First-principles data

GGA-PBE predicts that a neutral Te-site vacancy in Zn4TeSe3 (space group P-43m) (32 atoms per supercell) has a mean outward shift of the defect site's first shell of neighbours of -0.215 Å and a largest shift of a host atom of 0.872 Å.

GGA-PBE predicts that a neutral C vacancy (site 2 of 3) in TiHf3C3N (space group R3m) (32-atom cell) has a mean outward shift of the defect site's first shell of neighbours of 0.084 Å and a largest shift of a host atom of 0.111 Å.

GGA-PBE gives a neutral Al-site vacancy in Ga2Al2P3As (space group Pmm2) (32 atoms per supercell) a mean outward shift of the defect site's first shell of neighbours of -0.096 Å and a largest shift of a host atom of 0.216 Å.

GGA-PBEsol gives a neutral O-site vacancy in scandium aluminum oxide (ScAlO3) (space group R3c) (40 atoms per supercell) a mean outward shift of the defect site's first shell of neighbours of -0.012 Å and a largest shift of a host atom of 0.044 Å.

GGA-PBE predicts that a neutral W-site vacancy in Ti-W compound TiW (space group Cmmm) (32 atoms per supercell) has a mean outward shift of the defect site's first shell of neighbours of -0.101 Å and a largest shift of a host atom of 0.196 Å.

GGA-PBE gives a neutral O vacancy (next to 4 Mg and 2 Zn) in Mg3ZnO4 (space group Cmmm) (32-atom cell) a mean outward shift of the defect site's first shell of neighbours of -0.046 Å and a largest shift of a host atom of 0.307 Å.

PBE+D3(BJ) predicts that a neutral Sb-site vacancy (site 3 of 3) in BiSb3SeTe5 (space group Cm) (30 atoms per supercell) has a mean outward shift of the defect site's first shell of neighbours of -0.095 Å and a largest shift of a host atom of 0.170 Å.

GGA-PBE predicts that a neutral Ge-on-Si antisite in GeSiO4 (space group Cmmm) (48-atom cell) has a mean outward shift of the defect site's first shell of neighbours of 0.077 Å and a largest shift of a host atom of 0.085 Å.

GGA-PBEsol gives a neutral S-site vacancy (next to 1 Cd and 3 Mg) in magnesium cadmium zinc sulfide (MgCd2ZnS4) (space group P3m1) (32 atoms per supercell) a mean outward shift of the defect site's first shell of neighbours of -0.240 Å and a largest shift of a host atom of 0.792 Å.

GGA-PBE predicts that a neutral Zr vacancy in HfZrCN (space group R3m) (28-atom cell) has a mean outward shift of the defect site's first shell of neighbours of 0.110 Å and a largest shift of a host atom of 0.129 Å.

GGA-PBEsol gives a neutral Ge vacancy in Mg2SnGeO6 (space group R3) (40-atom cell) a mean outward shift of the defect site's first shell of neighbours of 0.270 Å and a largest shift of a host atom of 0.297 Å.

GGA-PBEsol predicts that a neutral N vacancy (site 3 of 3) in Ti3HfCN3 (space group R3m) (under +4.5% of biaxial strain in the (0001) plane, 32-atom cell) has a mean outward shift of the defect site's first shell of neighbours of 0.064 Å and a largest shift of a host atom of 0.101 Å.

GGA-PBEsol gives a neutral Ti vacancy in rock-salt TiC (space group Fm-3m) (32-atom cell) a mean outward shift of the defect site's first shell of neighbours of 0.050 Å and a largest shift of a host atom of 0.050 Å.

GGA-PBEsol predicts that a neutral O-site vacancy (next to 2 Si) in HfSiO4 (space group Cmmm) (24 atoms per supercell) has a mean outward shift of the defect site's first shell of neighbours of 0.302 Å and a largest shift of a host atom of 0.351 Å.

GGA-PBEsol predicts that a neutral Sb-on-Ga antisite in Al3GaSb3Bi (space group Pmm2) (32 atoms per supercell) has a mean outward shift of the defect site's first shell of neighbours of 0.257 Å and a largest shift of a host atom of 0.270 Å.

GGA-PBEsol gives a neutral Si-site vacancy in low cristobalite (SiO2) (24 atoms per supercell) a mean outward shift of the defect site's first shell of neighbours of -0.212 Å and a largest shift of a host atom of 0.575 Å.